Simulation summary

gaseous SH(OEt) (name: ethoxohydridosulfur) was studied in binary-encounter-Bethe (BEB) theory on Hartree-Fock orbitals with an ωB97M-V threshold (remark: not checked against measurements), where its total electron-impact ionization cross section at 70 eV equals 10.4 Å², its total electron-impact ionization cross section at 100 eV equals 10.2 Å², its total electron-impact ionization cross section at 200 eV equals 8.15 Å², its total electron-impact ionization cross section at 500 eV equals 4.81 Å² and its total electron-impact ionization cross section at 1000 eV equals 2.92 Å².
Within binary-encounter-Bethe (BEB) theory on Hartree-Fock orbitals with an ωB97M-V threshold, gaseous ReOCl (name: chlorooxorhenium) (remark: not checked against measurements; Hartree-Fock's electronic state may differ from DFT's) is found to have a total electron-impact ionization cross section at 70 eV of 8.88 Å², a total electron-impact ionization cross section at 100 eV of 8.75 Å², a total electron-impact ionization cross section at 200 eV of 7.12 Å², a total electron-impact ionization cross section at 500 eV of 4.27 Å² and a total electron-impact ionization cross section at 1000 eV of 2.62 Å².
Within binary-encounter-Bethe (BEB) theory on Hartree-Fock orbitals with an ωB97M-V threshold, gaseous TeH(tBu) (name: (tert-butyl)hydridotellurium) (remark: not checked against measurements) is found to have a total electron-impact ionization cross section at 70 eV of 16.2 Å², a total electron-impact ionization cross section at 100 eV of 15.4 Å², a total electron-impact ionization cross section at 200 eV of 11.7 Å², a total electron-impact ionization cross section at 500 eV of 6.69 Å² and a total electron-impact ionization cross section at 1000 eV of 4.00 Å².
Within binary-encounter-Bethe (BEB) theory on Hartree-Fock orbitals with an ωB97M-V threshold, gaseous MoSCl (name: chlorosulfidomolybdenum) (remark: not checked against measurements; Hartree-Fock's electronic state may differ from DFT's) is found to have a total electron-impact ionization cross section at 70 eV of 11.3 Å², a total electron-impact ionization cross section at 100 eV of 10.8 Å², a total electron-impact ionization cross section at 200 eV of 8.34 Å², a total electron-impact ionization cross section at 500 eV of 4.81 Å² and a total electron-impact ionization cross section at 1000 eV of 2.90 Å².
gaseous TiFCl2 (name: dichlorofluorotitanium) was studied in binary-encounter-Bethe (BEB) theory on Hartree-Fock orbitals with an ωB97M-V threshold (remark: not checked against measurements; Hartree-Fock's electronic state may differ from DFT's), where its total electron-impact ionization cross section at 70 eV equals 10.2 Å², its total electron-impact ionization cross section at 100 eV equals 10.0 Å², its total electron-impact ionization cross section at 200 eV equals 8.15 Å², its total electron-impact ionization cross section at 500 eV equals 4.90 Å² and its total electron-impact ionization cross section at 1000 eV equals 3.00 Å².
gaseous BCl2(OPh) (name: dichloro(phenoxy)borane) was studied in binary-encounter-Bethe (BEB) theory on Hartree-Fock orbitals with an ωB97M-V threshold (remark: not checked against measurements), where its total electron-impact ionization cross section at 70 eV equals 20.3 Å², its total electron-impact ionization cross section at 100 eV equals 19.9 Å², its total electron-impact ionization cross section at 200 eV equals 15.9 Å², its total electron-impact ionization cross section at 500 eV equals 9.39 Å² and its total electron-impact ionization cross section at 1000 eV equals 5.70 Å².
gaseous BH2(SiMe3) (name: (trimethylsilyl)borane) was studied in binary-encounter-Bethe (BEB) theory on Hartree-Fock orbitals with an ωB97M-V threshold (remark: not checked against measurements), where its total electron-impact ionization cross section at 70 eV equals 14.9 Å², its total electron-impact ionization cross section at 100 eV equals 14.2 Å², its total electron-impact ionization cross section at 200 eV equals 10.9 Å², its total electron-impact ionization cross section at 500 eV equals 6.26 Å² and its total electron-impact ionization cross section at 1000 eV equals 3.76 Å².
gaseous GeCl2(OiPr) (name: dichloro(isopropoxo)germanium) was studied in binary-encounter-Bethe (BEB) theory on Hartree-Fock orbitals with an ωB97M-V threshold (remark: not checked against measurements), where its total electron-impact ionization cross section at 70 eV equals 17.7 Å², its total electron-impact ionization cross section at 100 eV equals 17.3 Å², its total electron-impact ionization cross section at 200 eV equals 13.7 Å², its total electron-impact ionization cross section at 500 eV equals 8.04 Å² and its total electron-impact ionization cross section at 1000 eV equals 4.86 Å².
Within binary-encounter-Bethe (BEB) theory on Hartree-Fock orbitals with an ωB97M-V threshold, gaseous Ti(OMe)4(OH2) (name: aquatetramethoxotitanium) (remark: not checked against measurements; Hartree-Fock's electronic state may differ from DFT's) is found to have a total electron-impact ionization cross section at 70 eV of 21.9 Å², a total electron-impact ionization cross section at 100 eV of 22.2 Å², a total electron-impact ionization cross section at 200 eV of 18.7 Å², a total electron-impact ionization cross section at 500 eV of 11.4 Å² and a total electron-impact ionization cross section at 1000 eV of 7.06 Å².
Within binary-encounter-Bethe (BEB) theory on Hartree-Fock orbitals with an ωB97M-V threshold, gaseous SnCl2(OEt) (name: dichloro(ethoxo)tin) (remark: not checked against measurements) is found to have a total electron-impact ionization cross section at 70 eV of 15.9 Å², a total electron-impact ionization cross section at 100 eV of 15.4 Å², a total electron-impact ionization cross section at 200 eV of 12.2 Å², a total electron-impact ionization cross section at 500 eV of 7.09 Å² and a total electron-impact ionization cross section at 1000 eV of 4.28 Å².
gaseous Zr(CF3)(OMe)3 (name: trimethoxo(trifluoromethyl)zirconium) was studied in binary-encounter-Bethe (BEB) theory on Hartree-Fock orbitals with an ωB97M-V threshold (remark: not checked against measurements; Hartree-Fock's electronic state may differ from DFT's), where its total electron-impact ionization cross section at 70 eV equals 19.4 Å², its total electron-impact ionization cross section at 100 eV equals 20.1 Å², its total electron-impact ionization cross section at 200 eV equals 17.4 Å², its total electron-impact ionization cross section at 500 eV equals 11.0 Å² and its total electron-impact ionization cross section at 1000 eV equals 6.83 Å².
gaseous TiF3(NMe2) (name: (dimethylamido)trifluorotitanium) was studied in binary-encounter-Bethe (BEB) theory on Hartree-Fock orbitals with an ωB97M-V threshold (remark: not checked against measurements; Hartree-Fock's electronic state may differ from DFT's), where its total electron-impact ionization cross section at 70 eV equals 11.9 Å², its total electron-impact ionization cross section at 100 eV equals 12.4 Å², its total electron-impact ionization cross section at 200 eV equals 10.8 Å², its total electron-impact ionization cross section at 500 eV equals 6.87 Å² and its total electron-impact ionization cross section at 1000 eV equals 4.31 Å².
Within binary-encounter-Bethe (BEB) theory on Hartree-Fock orbitals with an ωB97M-V threshold, gaseous SiMe3(StBu) (name: (tert-butanethiolato)trimethylsilane) (remark: not checked against measurements) is found to have a total electron-impact ionization cross section at 70 eV of 26.0 Å², a total electron-impact ionization cross section at 100 eV of 25.1 Å², a total electron-impact ionization cross section at 200 eV of 19.5 Å², a total electron-impact ionization cross section at 500 eV of 11.2 Å² and a total electron-impact ionization cross section at 1000 eV of 6.75 Å².
gaseous SnH(OMe) (name: hydrido(methoxo)tin) was studied in binary-encounter-Bethe (BEB) theory on Hartree-Fock orbitals with an ωB97M-V threshold (remark: not checked against measurements), where its total electron-impact ionization cross section at 70 eV equals 8.86 Å², its total electron-impact ionization cross section at 100 eV equals 8.46 Å², its total electron-impact ionization cross section at 200 eV equals 6.57 Å², its total electron-impact ionization cross section at 500 eV equals 3.80 Å² and its total electron-impact ionization cross section at 1000 eV equals 2.29 Å².
Within binary-encounter-Bethe (BEB) theory on Hartree-Fock orbitals with an ωB97M-V threshold, gaseous La(OMe)3 (name: trimethoxolanthanum) (remark: not checked against measurements; Hartree-Fock's electronic state may differ from DFT's) is found to have a total electron-impact ionization cross section at 70 eV of 18.3 Å², a total electron-impact ionization cross section at 100 eV of 18.2 Å², a total electron-impact ionization cross section at 200 eV of 15.0 Å², a total electron-impact ionization cross section at 500 eV of 9.00 Å² and a total electron-impact ionization cross section at 1000 eV of 5.51 Å².
Within binary-encounter-Bethe (BEB) theory on Hartree-Fock orbitals with an ωB97M-V threshold, gaseous CrO2(NH2)2 (name: diamidodioxochromium) (remark: not checked against measurements; its ionization threshold is unsure; Hartree-Fock's electronic state may differ from DFT's; a structure keeps a stray imaginary mode) is found to have a total electron-impact ionization cross section at 70 eV of 10.0 Å², a total electron-impact ionization cross section at 100 eV of 10.3 Å², a total electron-impact ionization cross section at 200 eV of 8.86 Å², a total electron-impact ionization cross section at 500 eV of 5.58 Å² and a total electron-impact ionization cross section at 1000 eV of 3.48 Å².